Computed values

Tc_Ti in tetragonal strontium titanate [I4/mcm, No. 140] (spin state with total moment 3 μB for defect charge 0 and 2 μB for defect charge -1) was studied in hybrid DFT (HSE06) (remark: depends on the cell's size; may include a distortion of the host itself; from an extrapolated curve; such values missed their lab check), where its ΔE_rel at q = -1, initial geometry q = 0 equals 0.59 eV and its S_HR in charge state -1, from the geometry of charge state 0 equals 13.
The reaction Zr* + 4 F* + SiCl4(g) → Zr vacancy + ZrF3Cl(g) + SiFCl3(g) at a top Zr atom (originally bonded to 6 F; already out on the surface, 6.4 Å from its lattice site) on fluorine-terminated m-ZrO2(-111) with a F surface density of 18.0 nm⁻² (after surface restructuring, in a cell of 1.33 nm²) was studied in rev-vdW-DF2//r2SCAN+rVV10 (remark: r2SCAN+rVV10 missed its lab check on which materials etch; the surface has many rebuilt forms, and lower ones may exist; the surface is metastable, as it has a lower form), where its overall reaction energy per atom removed equals 1.76 eV.
Within DFT (r2SCAN), an In atom (bonded to 5 O; 2.22 Å from the defect) at an O vacancy (charge +2; the missing O was bonded to 4 In; nearest metals In at 2.1 Å, In at 2.2 Å, In at 2.2 Å, In at 2.2 Å and Ga at 3.4 Å) in a-In-Ga-O (cation ratio In:Ga = 1:1) (remark: not checked against measurements; a learned potential made the glass; without the cell's charged background, about 0.2 eV higher per unit of positive charge; with the core hole its sign may differ) is found to have an initial-state indium 1s core-electron binding energy minus its mean value in the film without defects of 0.00 eV and an initial-state contribution to the In 1s binding energy shift, referenced to the same atom with no defect present of 0.13 eV.
Within r2SCAN on HSE06 geometries, the F_O–Ti_Zr center in monoclinic zirconia (charge 0, spin 1/2, on the O site with 3 Zr at a mean 2.09 Å, about C1 symmetry, nucleus: O with 1 Ti at 2.08 Å and 3 Zr at 2.14 to 2.24 Å, 2.08 Å from the atom with the most spin) (remark: the sign means little, as η is near 1) is found to have a ¹⁷O nuclear quadrupole coupling e²Qq/h of -0.93 MHz.
Within PBEsol on r2SCAN geometries, Ga on Ru's site in amorphous Ru70Ta30 (mean over sites) (remark: not checked against measurements; a learned potential made the glass; sites were chosen for an easy hop of the host's atom) is found to have an E_b(solute–V_Ru), neighbouring pair, positive for attraction of 0.27 eV and a jump barrier into an adjacent ruthenium vacancy of 0.15 eV.
Within ωB97X-D3(BJ), the transition state of the gas-phase ligand exchange HfHI3 + SiH4 → HfH2I2 + SiH3I (singlet path) is found to have a d(Hf–I) of the breaking bond of 2.85 angstrom, a Mayer bond order for the Hf-I bond being cleaved of 0.59, a d(Si–H) of the breaking bond of 1.66 angstrom, a Mayer bond order for the Si-H bond being cleaved of 0.47, a bond-forming Hf···H distance of 1.94 angstrom and a forming-bond Hf-H Mayer BO of 0.43.
the reaction Ir(EtCp)(cod)* → Ir(cyclo[C(CHCH3)CHCHCHCH])(cod)* + H* on Ir(111) precovered with 3.7 CO per nm² (1.61 nm² cell, cod: 1,5-cyclooctadiene) was studied in rev-vdW-DF2, where its d_TS(C-H), breaking bond equals 1.45 angstrom, its imaginary frequency of the transition state (magnitude, rigid slab) equals 765 cm⁻¹, its Q_ads^TS (Bader, net) equals 0.40 e and its ΔZPE‡ (forward) equals -0.10 eV.
Within HSE06 ΔSCF on r2SCAN+rVV10 geometries, a surface N atom (bonded to 2 H and Si, and to Ga of the adsorbate; donating 2 H bonds to N; 0.1 Å above the adsorbate-free surface's top heavy atom) beside intact adsorbed GaMe3 on β-Si3N4(10-10) surface with 4.5 NH2 and 4.5 NH groups per nm² (areal coverage of 0.76 per square nanometer) (remark: its lab check passed, but had no case like this) is found to have a N 1s BE (vs. E_vac of the adsorbate-free surface, one-point calibration to experiment) of 402.62 eV and a N 1s BE shift from the substrate signal of 1.22 eV.
Within DFT (r2SCAN), Cl_O in amorphous In-Ga oxide (In:Ga = 1:5) (site average, E_F at the conduction-band edge, referenced to ½Cl2 and ½O2) (remark: a learned potential made the glass; not checked against measurements) is found to have a formation energy in charge state +1 of 2.14 eV.
the first transition state in the aqueous cleavage of the Si-O bond of Si-OH at a corner of the cube Si8O12, whose other corners bear H (a cluster model of SiO2) by OH⁻ (3 further explicit waters, etchant at 1 mol/L, associative path; at this point: Si-O forms and H transfer) was studied in B3LYP-D4/C-PCM, where its silicon–oxygen separation along the bond to the leaving group equals 1.637 angstrom, its imaginary-mode frequency ν_i (magnitude) equals 192 cm⁻¹, its d(Si–O) of the forming bond equals 2.445 angstrom and its angle between the forming bond and the leaving-group bond equals 77 deg.
Pd interstitial at the 90° Shockley partial dislocation in silicon [Fd-3m, No. 227] (Burgers vector 1/6⟨112⟩, line along ⟨110⟩, glide plane (111), core structure: glide set, with the single-period reconstruction, one defect per 15.4 Å of line) was studied in dielectric-dependent r2SCAN hybrid on r2SCAN geometries (remark: the same calculation in r2SCAN missed its lab check; the clean core has a lower form, which was corrected for), where its binding energy to the dislocation in charge state 0 (positive = attractive) equals 0.86 eV.
Within LAK on r2SCAN geometries, an O atom (bonded to 2 In, 1 Ga and 1 Zn; 3.30 Å from the defect) at two interstitial H from a split H2 (charge 0; as one H on metal and a hydroxyl; the metals nearest to either H are In at 1.7 Å, Zn at 2.5 Å, Ga at 2.6 Å, In at 2.6 Å and Ga at 3.0 Å) in amorphous In-Ga-Zn oxide (In:Ga:Zn = 2:1:1) (remark: such values missed their lab check; a learned potential made the glass; the structure isn't a minimum in HSE06) is found to have a ¹⁷O quadrupolar coupling constant C_Q of -0.91 MHz.
Within HSE06 on r2SCAN+rVV10 geometries, polar orthorhombic HfO2 (space group 29) with cation-site Gd at 6.25% and compensating O vacancies on 1.56% of the O sublattice (uniform cation-plane-crossing switching path through Pbcm (oxygen crosses), (001) film, ε_biax = -1%, one quasirandom Hf30Gd2O63 cell) (remark: 4f levels left out) is found to have a calculated bandgap (at the transition state) of 4.89 eV.
The ligand transfer F* + TiCl4 → Cl* + TiFCl3, which hands Cl to a top Al atom (originally bonded to 6 F; already with 1 Cl in place of as many F) on 6-fold site of α-AlF3(01-12) (1.92 nm² slab cell) was studied in rev-vdW-DF2//r2SCAN+rVV10 (remark: not checked against measurements; the ligand ends on another atom), where its reaction energy from the separated reactants to the separated products equals 0.13 eV.
Within r2SCAN+rVV10, the etch step (*O)SiF3 + HF(g) → *OH + SiF4(g) (HF breaking the last Si-O back bond; once the site has reacted with 2 HF) on a-SiO2 surface at a coverage of 4.1 F nm⁻² (scission of the 1.60 Å bond at the Si with starting bonds Si-F 1.56, 1.57, 1.57 Å and Si-O 1.60 Å, in-plane cell area 1.45 nm²) (remark: one patch of a glass that a learned potential made; one site of one small amorphous model; the surface is metastable, as it has a lower form) is found to have a Si-F distance at the transition state (a bond that the reaction forms) of 1.85 Å, a O-H distance at the transition state (a bond that the reaction forms) of 1.24 Å, a scissile F–H bond length in the transition structure of 1.14 angstrom, a scissile Si–O bond length in the transition structure of 1.75 angstrom and a lower bound on the wavenumber of the unstable (imaginary) mode at the TS of 764 cm⁻¹.
Within TASK, O vacancy with added N near the amorphous HfO2/amorphous SiO2 interface (d_int = 5.5 Å (in a-HfO2, from interface #1)) (remark: one site in one model; the passivant doesn't stay bonded at the defect; the defect moves or rebonds away from this site; includes a wider rearrangement of the stack; an unsure charge correction; the same calculation in HSE06 missed its lab check) is found to have an ε(+5/+4) − E_VBM, a-HfO2 of 1.19 eV.
Within HSE06 on r2SCAN geometries, a Ga atom (bonded to 5 O; 3.72 Å from the defect) at an O vacancy holding one H (charge -1; as H on metal; the missing O was bonded to 1 In and 2 Zn; nearest metals Zn at 1.7 Å, Zn at 1.9 Å, In at 2.3 Å, Ga at 3.3 Å and Ga at 3.7 Å) in amorphous In-Ga-Zn-O (In:Ga:Zn = 1:2:1) (remark: such values missed their lab check; a learned potential made the glass; metals trap two of the electrons, and in HSE06 such forms are almost never as stable as charge +1) is found to have a ⁷¹Ga quadrupole coupling constant (C_Q) of 10.8 MHz.
Within harmonic transition-state theory on rev-vdW-DF2, the reaction AlClI3* → AlClI2* + I* on Al-terminated NiAl(100) (remark: this method missed its lab check on barriers; an adsorbate has partly split) is found to have a log10 of the rate constant of the forward reaction in s⁻¹ at 200 °C of 11.8, a log10 of the rate constant of the forward reaction in s⁻¹ at 300 °C of 11.8 and a log10 of the rate constant of the forward reaction in s⁻¹ at 400 °C of 11.9.
F⁻ attack on a Ti(OH)3-OTi(OH)3 cluster representing TiO2 with Ti–O bond rupture in aqueous medium (3 added explicit waters, c(etchant) = 1 mol/L, via initial addition of the new group to the metal) was studied in r2SCAN-D4/SMD//B3LYP-D4 (remark: this method missed its lab check; the metal has fewer neighbors than in many solids, so may react far more easily than its film; the metal may hold too few waters; ωB97M-V's barriers on metals are below measured ones; forms with a further bridge, which can be much lower, were left out), where its Gibbs free energy barrier at 25 °C (largest rise from the reactants or any preceding minimum) equals 49.0 kJ mol⁻¹ and its log10(k_Eyring/s⁻¹) per bond at 25 °C with 1 mol/L etchant equals 4.2.
The Mg_Si–S_C center in 4H-silicon carbide [P63mc, No. 186] (4H polytype, charge +1, C3v symmetry, local vibrational mode: the highest of 2, mostly of atoms other than the defect's Mg, 2-fold degenerate, in a phonon gap) was studied in DFT (r2SCAN) (remark: its lab check passed, but had no case like this; a nearby empty level may soften the modes too much), where its wave number within the harmonic approximation equals 697 cm⁻¹.
Within hybrid DFT (HSE06), oxygen vacancy near the interface of germanium (111) with GeO2 (at a depth of 3.0 Å in amorphous GeO2 from interface 1, 2-fold coordinated by Ge) (remark: one site in one model; one charge is only metastable; this method missed its lab check) is found to have an E(+1/0) − E_V, with E_V of Ge of -1.82 eV, an energy from the +1/0 defect level up to the conduction band minimum of germanium of 2.49 eV, an ε(+1/0) − E_VBM, a-GeO2 of 1.56 eV and a depth of the (+1/0) defect level below the conduction band edge of amorphous GeO2 of 3.62 eV.
gaseous AsH2(OtBu) (name: (tert-butoxy)arsine) was studied in G0W0@ωB97X-D3(BJ)//ωB97X-D3(BJ), where its BE of occupied level 7 (levels counted from the highest, degeneracies grouped) equals 13.3 eV, its BE of occupied level 8 (levels counted from the highest, degeneracies grouped) equals 13.5 eV, its BE of occupied level 9 (levels counted from the highest, degeneracies grouped) equals 14.2 eV, its BE of occupied level 10 (levels counted from the highest, degeneracies grouped) equals 14.4 eV, its BE of occupied level 11 (levels counted from the highest, degeneracies grouped) equals 15.5 eV and its BE of occupied level 12 (levels counted from the highest, degeneracies grouped) equals 16.2 eV.
Within DFT (r2SCAN), the V_O–V_Y center in cubic yttrium oxide [Ia-3, No. 206] (q = -3, Y site (6 × O, 2.28 Å)) (remark: the vacancy's electrons may be shared out unevenly) is found to have an average Bader charge of 2 Y atoms 4.4 Å from the defect center of 2.19 e.
Within DFT-PBEsol, He_i diffusion in θ-tantalum nitride (path: the lowest for long-range travel along one line) (remark: not checked against measurements) is found to have an E_m(ΔV/V_0 = -1.5%, hydrostatic strain) of 1.060 eV, an E_m(ΔV/V_0 = +1.5%, hydrostatic strain) of 1.068 eV, an E_m at -2% biaxial (001) in-plane strain of 1.143 eV, an E_m at +2% biaxial (001) in-plane strain of 0.972 eV, a migration energy at -1% strain under uniaxial stress along [100] of 1.090 eV and a migration energy at +1% strain under uniaxial stress along [100] of 1.061 eV.
Within RPBE//rev-vdW-DF2, Al(N(CH3)2)2 adsorbed on Al/Cu-terminated θ-CuAl2(101) (remark: the same calculation in rev-vdW-DF2 missed its lab check) is found to have a formation energy referenced to solid Al and gas-phase CH4, NH3 and H2 of 3.92 eV.
Within PBEsol on rescaled r2SCAN geometries, S trapped at a vacancy of Zr in ZrSi2 [Cmcm] (remark: not checked against measurements) is found to have a log10 of the vacancy-to-host-atom ratio at which half of the sulfur is trapped at 100 °C of -31.9, a log10 of the vacancy-to-host-atom ratio at which half of the sulfur is trapped at 400 °C of -17.9 and a log10 of the vacancy-to-host-atom ratio at which half of the sulfur is trapped at 800 °C of -11.4.
Ag_In in bixbyite indium oxide [Ia-3, No. 206] (ground-state structure at each charge state q) was studied in hybrid DFT (HSE06) (remark: the supercell may bias an open shell's anisotropy; not checked against measurements), where its lowest eigenvalue of the elastic dipole tensor in charge state -1, with the Fermi level at the VBM (positive for lattice expansion) equals 2.3 eV, its intermediate principal value of the elastic dipole tensor (positive = expansive) for charge state -1, Fermi level at the VBM equals 5.2 eV and its maximum eigenvalue of the elastic dipole tensor P_ij for q = -1 and E_F = E_VBM (positive = expansive) equals 5.6 eV.
Within PW6B95-D3(BJ)//ωB97X-D3(BJ), the gas-phase protolysis RhCp(CO)2 + PH3 → Rh(PH2)(CO)2 + CpH (remark: the same calculation in ωB97M-V missed its lab check on transition metals' reaction enthalpies) is found to have a ΔH_rxn at 298 K of 139.3 kJ mol⁻¹.
near-interface N_O in an a-Al2O3/a-InGa3Zn2O8 stack (d_int = 2.5 Å (in a-InGa3Zn2O8, from interface #1)) was studied in HISS (remark: one site in one model; a metastable level in HSE06; the glass itself may hold the carrier; includes a wider rearrangement of the stack; an unsure charge correction; the same calculation in HSE06 missed its lab check), where its ε(+5/+4) − E_VBM, a-InGa3Zn2O8 equals 3.04 eV, its ε(+4/+3) − E_VBM, a-InGa3Zn2O8 equals 3.19 eV and its ε(+2/+1) − E_VBM, a-InGa3Zn2O8 equals 2.97 eV.
Within harmonic transition-state theory on r2SCAN+rVV10//rev-vdW-DF2, NH3* → NH2* + H* on Mo(321) already carrying 1.2 × 10¹⁴ C6H6/cm² (slab cell with a surface area of 1.67 nm²) (remark: the same calculation in rev-vdW-DF2 missed its lab check on clean surfaces' barriers) is found to have a log10 of the rate constant of the forward reaction in s⁻¹ at 200 °C of 7.8, a log10 of the rate constant of the forward reaction in s⁻¹ at 300 °C of 8.6, a log10 of the rate constant of the forward reaction in s⁻¹ at 400 °C of 9.1 and a log10 of the reverse rate constant in s⁻¹ at 300 °C, per site at unit coverages of -5.6.
wurtzite AlN with Y on 33.3% of the cation sites ((0001) film at -3% biaxial strain, one quasi-random Al32Y16N48 cell, lowest unconstrained path found for polarization reversal in 48 formula units) was studied in HSE06 on r2SCAN+rVV10 geometries (remark: not checked against measurements; the path passes a structure below both polar states), where its energy barrier to polarisation reversal, ΔE_b equals 11.1 meV per formula unit.
the step HCHO* → CH2* + O* on COD-precovered Ru(0001) (1.3 COD/nm²) (1.59 nm² cell, cod: 1,5-cyclooctadiene) was studied in rev-vdW-DF2, where its d_TS(C-O), breaking bond equals 2.03 angstrom, its imaginary frequency of the transition state (magnitude, rigid slab) equals 437 cm⁻¹, its Q_ads^TS (Bader, net) equals -0.91 e and its ΔZPE‡ (forward) equals -0.08 eV.